| Formula | Symmetry | Functional | Result |
|---|---|---|---|
| LuTi2InC | P4/mmm | DFT-PBEsol | elastic stiffness constant C33 279.2 GPa; elastic stiffness constant C44 75.17 GPa; ν_H 0.211; aggregate compressional wave velocity V_P 5.701 km/s; isotropic aggregate V_S 3.451 km/s; Debye temperature from elastic constants 444.4 K |
| Mg₃YCa₂ | #123 | DFT-PBEsol | elastic stiffness constant C33 37.50 GPa; elastic stiffness constant C44 31.03 GPa; polarization-averaged intraband plasma energy 3.703 eV; ab-plane unscreened plasma frequency 3.832 eV; product of resistivity and electron mean free path, averaged over directions 14.52 10⁻¹⁶ Ω m²; (ρλ)_ab 13.86 10⁻¹⁶ Ω m² |
| PbAgKF₆ | #149 | DFT-HSE06 | elastic stiffness constant C33 17.81 GPa; elastic stiffness constant C44 9.24 GPa; ν_H 0.324; aggregate compressional wave velocity V_P 2.649 km/s; isotropic aggregate V_S 1.352 km/s; Debye temperature from elastic constants 167.2 K |
| InAuS₂ | #166 | DFT-PBEsol | elastic stiffness constant C33 248.3 GPa; elastic stiffness constant C44 5.55 GPa; ν_H 0.398; aggregate compressional wave velocity V_P 3.595 km/s; isotropic aggregate V_S 1.482 km/s; Debye temperature from elastic constants 174.4 K |
| AuBaSi | #194 | DFT-PBEsol | elastic stiffness constant C33 83.70 GPa; elastic stiffness constant C44 23.58 GPa; polarization-averaged intraband plasma energy 4.579 eV; ab-plane unscreened plasma frequency 5.443 eV; intraband plasma energy for polarisation parallel to the c axis 1.911 eV; product of resistivity and electron mean free path, averaged over directions 14.83 10⁻¹⁶ Ω m² |
| Ir₂TiCaGe | #119 | DFT-PBEsol | elastic stiffness constant C33 245.0 GPa; elastic stiffness constant C44 32.09 GPa; polarization-averaged intraband plasma energy 3.508 eV; ab-plane unscreened plasma frequency 3.474 eV; intraband plasma energy for polarisation parallel to the c axis 3.574 eV; product of resistivity and electron mean free path, averaged over directions 14.56 10⁻¹⁶ Ω m² |
| PtRh₂YB | #123 | rev-vdW-DF2 | elastic stiffness constant C33 370.2 GPa; elastic stiffness constant C44 56.31 GPa; ν_H 0.318; aggregate compressional wave velocity V_P 5.207 km/s; isotropic aggregate V_S 2.691 km/s; Debye temperature from elastic constants 364.1 K |
| CuCo₂Si₂ | #127 | DFT-PBEsol | elastic stiffness constant C33 420.7 GPa; elastic stiffness constant C44 98.46 GPa; ν_H 0.310; aggregate compressional wave velocity V_P 6.912 km/s; isotropic aggregate V_S 3.627 km/s; Debye temperature from elastic constants 543.1 K |
| YRuIrGa2 | I-4m2 | DFT-PBEsol | elastic stiffness constant C33 184.8 GPa; elastic stiffness constant C44 21.84 GPa; polarization-averaged intraband plasma energy 2.733 eV; ab-plane unscreened plasma frequency 2.908 eV; intraband plasma energy for polarisation parallel to the c axis 2.344 eV; product of resistivity and electron mean free path, averaged over directions 26.02 10⁻¹⁶ Ω m² |
| Sr2PtCuAs2 | P-6m2 | DFT-PBEsol | elastic stiffness constant C33 92.08 GPa; elastic stiffness constant C44 33.05 GPa; polarization-averaged intraband plasma energy 3.574 eV; ab-plane unscreened plasma frequency 4.348 eV; intraband plasma energy for polarisation parallel to the c axis 0.716 eV; product of resistivity and electron mean free path, averaged over directions 26.23 10⁻¹⁶ Ω m² |
| In₂Pt₄YCa | #187 | DFT-PBEsol | elastic stiffness constant C33 164.6 GPa; elastic stiffness constant C44 42.62 GPa; ν_H 0.350; aggregate compressional wave velocity V_P 3.834 km/s; isotropic aggregate V_S 1.842 km/s; Debye temperature from elastic constants 227.9 K |
| AlGa₂MgCa | #119 | DFT-PBEsol | elastic stiffness constant C33 132.5 GPa; elastic stiffness constant C44 46.14 GPa; polarization-averaged intraband plasma energy 4.655 eV; ab-plane unscreened plasma frequency 5.130 eV; intraband plasma energy for polarisation parallel to the c axis 3.514 eV; product of resistivity and electron mean free path, averaged over directions 19.74 10⁻¹⁶ Ω m² |
| Ti5In | P4/mmm | DFT-PBEsol | elastic stiffness constant C33 158.4 GPa; elastic stiffness constant C44 66.80 GPa; polarization-averaged intraband plasma energy 3.174 eV; ab-plane unscreened plasma frequency 3.787 eV; intraband plasma energy for polarisation parallel to the c axis 1.243 eV; product of resistivity and electron mean free path, averaged over directions 12.70 10⁻¹⁶ Ω m² |
| ZnLa₂Ca | #123 | DFT-PBEsol | elastic stiffness constant C33 26.20 GPa; elastic stiffness constant C44 24.70 GPa; polarization-averaged intraband plasma energy 3.000 eV; ab-plane unscreened plasma frequency 2.928 eV; intraband plasma energy for polarisation parallel to the c axis 3.139 eV; product of resistivity and electron mean free path, averaged over directions 19.43 10⁻¹⁶ Ω m² |
| MgCd₅Se₃Te₃ | #156 | DFT-PBEsol | elastic stiffness constant C33 73.86 GPa; elastic stiffness constant C44 11.54 GPa; ν_H 0.361; aggregate compressional wave velocity V_P 3.410 km/s; isotropic aggregate V_S 1.589 km/s; Debye temperature from elastic constants 169.8 K |
| LiSrAs | P-6m2 | DFT (LDA) | elastic stiffness constant C33 97.35 GPa; elastic stiffness constant C44 21.03 GPa; ν_H 0.220; aggregate compressional wave velocity V_P 4.578 km/s; isotropic aggregate V_S 2.744 km/s; Debye temperature from elastic constants 319.3 K |
| NiNbGe | #129 | DFT-PBEsol | elastic stiffness constant C33 317.9 GPa; elastic stiffness constant C44 81.53 GPa; polarization-averaged intraband plasma energy 3.651 eV; ab-plane unscreened plasma frequency 3.002 eV; intraband plasma energy for polarisation parallel to the c axis 4.687 eV; product of resistivity and electron mean free path, averaged over directions 11.84 10⁻¹⁶ Ω m² |
| MoAu3Zn2 | P4/mmm | DFT-PBEsol | elastic stiffness constant C33 202.6 GPa; elastic stiffness constant C44 71.83 GPa; polarization-averaged intraband plasma energy 6.273 eV; ab-plane unscreened plasma frequency 7.025 eV; intraband plasma energy for polarisation parallel to the c axis 4.399 eV; product of resistivity and electron mean free path, averaged over directions 9.813 10⁻¹⁶ Ω m² |
| WSi₅C₆ | #156 | GFN1-xTB (tight binding) | elastic stiffness constant C33 416.1 GPa; elastic stiffness constant C44 92.81 GPa; ν_H 0.264; aggregate compressional wave velocity V_P 8.525 km/s; isotropic aggregate V_S 4.831 km/s; Debye temperature from elastic constants 704.9 K |
| Ta₄Si₃GeS₄ | #121 | rVV10 | elastic stiffness constant C33 112.8 GPa; elastic stiffness constant C44 80.60 GPa; ν_H 0.281; aggregate compressional wave velocity V_P 4.878 km/s; isotropic aggregate V_S 2.694 km/s; Debye temperature from elastic constants 352.8 K |
| CuSrAsF | #129 | DFT-PBEsol | elastic stiffness constant C33 76.42 GPa; elastic stiffness constant C44 40.25 GPa; ν_H 0.296; aggregate compressional wave velocity V_P 4.358 km/s; isotropic aggregate V_S 2.347 km/s; Debye temperature from elastic constants 299.7 K |
| AlGa₂Rh₃ | #123 | DFT-r2SCAN | elastic stiffness constant C33 304.8 GPa; elastic stiffness constant C44 97.40 GPa; ν_H 0.322; aggregate compressional wave velocity V_P 5.771 km/s; isotropic aggregate V_S 2.955 km/s; Debye temperature from elastic constants 414.8 K |
| Ta2VC2Si | I4mm | DFT-PBEsol | elastic stiffness constant C33 374.1 GPa; elastic stiffness constant C44 73.23 GPa; ν_H 0.272; aggregate compressional wave velocity V_P 6.054 km/s; isotropic aggregate V_S 3.387 km/s; Debye temperature from elastic constants 477.6 K |
| TaLaSi₃ | #194 | DFT-PBEsol | elastic stiffness constant C33 230.6 GPa; elastic stiffness constant C44 85.81 GPa; ν_H 0.228; aggregate compressional wave velocity V_P 5.856 km/s; isotropic aggregate V_S 3.478 km/s; Debye temperature from elastic constants 430.5 K |